Calculated properties

Formula, Symmetry, System, Method, Remark, Result
"CH2N* on Si-terminated TiSi2(021) (C49 phase, cell with a < c < b)", -, -, r2SCAN+rVV10//rev-vdW-DF2, the same calculation in rev-vdW-DF2 missed its lab check, "formation energy relative to CH4(g), NH3(g) and H2(g) 0.86 eV"
α-cristobalite SiO2(101) (Si-H coverage 4.9 nm⁻²), -, "reaction Si-H* + MoOCl4 → Si-Cl* + MoHOCl3, simulation cell cross-section 1.63 nm²", rev-vdW-DF2//r2SCAN+rVV10, not checked against measurements, "adsorbed-product state energy with respect to the isolated reactants -0.52 eV; reaction energy to the fully separated products, referenced to the separated reactants -0.24 eV; energy of desorption of the volatile product 0.27 eV"
a-InZnO (In:Zn = 5:1), -, "Zn atom (bonded to 4 O; 3.99 Å from the defect) at an O vacancy (charge +2; the missing O was bonded to 4 In; nearest metals In at 2.1 Å, In at 2.2 Å, In at 2.4 Å, In at 2.8 Å and In at 3.6 Å)", LAK on r2SCAN geometries, such values missed their lab check; a learned potential made the glass, nuclear quadrupole coupling constant C_Q of ⁶⁷Zn -18.0 MHz
gas-phase dissociative electron attachment e⁻ + Ge(OH)(Me-amd) → Ge(Me-amd) + OH⁻, -, "Me-amd: N,N'-dimethylacetamidinato", PBE0-D3(BJ)//ωB97X-D3(BJ), not checked against measurements, thermodynamic threshold (T = 0 K) 2.40 eV
clean (111) surface of rhodium, -, "C atom (bonded to 2 H and O, and to Rh of the surface) of intact adsorbed HCHO, adsorbed at an areal density of 1.01/nm²", PBEsol ΔSCF on r2SCAN+rVV10 geometries, not checked against measurements, "C 1s binding energy plus the adsorbate-free surface's work function, minus the 1s binding energy of C bonded to 2 H and O in gaseous HCHO -4.85 eV"
In_Si defect in a free-standing MoSi2N4 monolayer, -, -, dielectric-dependent range-separated hybrid r2SCAN, an unsure charge correction; such values missed their lab check, transition level ε(-/2-) measured from the VBM 3.02 eV; transition level ε(-/2-) measured down from the CBM -0.17 eV; charge-state transition energy E(-1/-2) on the absolute vacuum scale -3.01 eV
HfZrO4, Pc, "Y on Hf's site, net spin 1 μB at charge 0 and 0 μB at charge -1", HISS, "the same atoms are lower as another defect; the host also self-traps holes; from an extrapolated curve; such barriers missed their lab check, and real ones can be far lower", classical hole capture barrier at charge -1 from the configuration coordinate diagram 0.01 eV; Marcus barrier for hole capture in charge state -1 0.02 eV
gaseous Nb(NtBu)F, -, name: (tert-butylimido)fluoroniobium, binary-encounter-Bethe (BEB) theory on Hartree-Fock orbitals with an ωB97M-V threshold, not checked against measurements; Hartree-Fock's electronic state may differ from DFT's, electron-impact ionisation rate coefficient for Maxwellian electrons at kT = 2 eV 8.4e-16 m³/s; electron-impact ionisation rate coefficient for Maxwellian electrons at kT = 3 eV 4.9e-15 m³/s; electron-impact ionisation rate coefficient for Maxwellian electrons at kT = 5 eV 2.6e-14 m³/s; electron-impact ionisation rate coefficient for Maxwellian electrons at kT = 10 eV 1.3e-13 m³/s
amorphous In-Ga-Zn-O (In:Ga:Zn = 3:1:2), -, "O atom (bonded to 1 In, 1 Ga and 1 Zn at 1.80 to 2.04 Å), defect-free, melt-quenched sample 7", LAK on r2SCAN geometries, such values missed their lab check; a learned potential made the glass, ¹⁷O quadrupolar coupling constant C_Q 5.16 MHz
Ru(cyclo[C(CH2CH2)CHCHCHCH])(dmpd) adsorbed on Ru(10-11), -, "dmpd: 2,4-dimethylpentadienyl", r2SCAN+rVV10//rev-vdW-DF2, the same calculation in rev-vdW-DF2 missed its lab check, "E_f [reference phases: Ru(s), CH4(g), H2(g)] 10.46 eV"
amorphous-phase InGaZnO4, -, "O atom (bonded to 3 In and 1 Zn; 2.46 Å from the defect) at an O vacancy (charge +2; the missing O was bonded to 3 In and 1 Ga; nearest metals In at 2.2 Å, Ga at 2.4 Å, In at 2.4 Å, In at 2.6 Å and Ga at 3.4 Å)", r2SCAN meta-GGA, such values missed their lab check; a learned potential made the glass, ¹⁷O quadrupolar coupling constant C_Q 2.55 MHz; EFG tensor asymmetry 0.67
amorphous In-Ga-Zn-O (In:Ga:Zn = 2:1:1), -, "Zn atom (bonded to 4 O; 3.82 Å from the defect) at interstitial H (charge -1; as H on metal; nearest metals Zn at 1.6 Å, In at 2.1 Å, Ga at 2.7 Å, Zn at 2.8 Å and In at 3.2 Å)", LAK on r2SCAN geometries, such values missed their lab check; a learned potential made the glass; usually not the lowest form at this charge, nuclear quadrupole coupling constant C_Q of ⁶⁷Zn 36.4 MHz